DFT results

r2SCAN meta-GGA gives N trapped at a vacancy of Ti in TiSi (Pnma) (N next to 2 Si and 3 Ti) (remark: rough, from a coarse k-mesh) a defect relaxation volume of -1.7 Å3. TASK predicts that interstitial H near the Al2O3/GaN(0001) interface (5.1 Å from interface 2 toward the GaN bulk, N-polar GaN(000-1) in contact with Al2O3, +1 charge state bonded to 1 N, -1 charge state bonded to 3 Ga) (remark: one site in one model; the same calculation in HSE06 missed its lab check) has an effective correlation energy U for defect charge q = 0 of -2.04 eV.